First-principles data

crystal  symmetry  system  method  remark  result  lab value
Nb  -  2 GPa  GGA-PBEsol  -  density of states within about 0.2 eV of the Fermi energy 1.447 states/eV per atom; average electron speed at the Fermi level 5.847 10⁵ m/s; melting temperature T_m 2729 K  Nb (Im-3m) at ambient pressure: melting point = 2760 K
LiRhIn2  Fm-3m  -  GGA-PBEsol  -  density of states within about 0.2 eV of the Fermi energy 0.369 states/eV per atom; average electron speed at the Fermi level 9.025 10⁵ m/s  -
TiSn2Se6  R-3  -  LDA  -  density of states within about 0.2 eV of the Fermi energy 0.481 states/eV per atom  -
ordered Ta₀.₈Nb₀.₂C  No. 166  uniaxial strain ε = -3% along [0001]  LDA (VWN)  -  density of states within about 0.2 eV of the Fermi energy 0.359 states/eV per atom  -
ordered Zr₀.₅Ti₀.₅VSi₂  No. 25  -  GGA-PBE  -  density of states within about 0.2 eV of the Fermi energy 0.594 states/eV per atom  -
alpha-ZrSi  Pnma  -  GGA-PBEsol  -  density of states within about 0.2 eV of the Fermi energy 0.269 states/eV per atom  -
CdSiAsBr  No. 156  lattice parameters set to CdSiAsCl values  rev-vdW-DF2  doubtful: the average over energy may be far from the value at the Fermi level itself, and can even change the other way  density of states within about 0.2 eV of the Fermi energy 0.204 states/eV per atom  -
HfSiSe  No. 129  lattice parameters set to HfSiS values  revPBE  -  density of states within about 0.2 eV of the Fermi energy 0.153 states/eV per atom  -
In₂Ag₃Sn₂  No. 12  shear strain of +0.75% between the [100] and [010] directions  LDA  -  density of states within about 0.2 eV of the Fermi energy 0.352 states/eV per atom  -
RuCo₃Ge₂Si₂  No. 8  -2% biaxial strain parallel to (001)  GGA-PBEsol  -  density of states within about 0.2 eV of the Fermi energy 0.561 states/eV per atom; strain energy E_s 10.37 meV/atom; average in-plane stress (tensile positive) -6.641 GPa  -
Au₂AgSn  No. 187  lattice parameters set to Au₂CuSn values  GGA-PBEsol  -  density of states within about 0.2 eV of the Fermi energy 0.341 states/eV per atom; average electron speed at the Fermi level 10.27 10⁵ m/s  -
B2 RhAl  No. 221  -  LAK  -  density of states within about 0.2 eV of the Fermi energy 0.240 states/eV per atom; average electron speed at the Fermi level 5.988 10⁵ m/s  -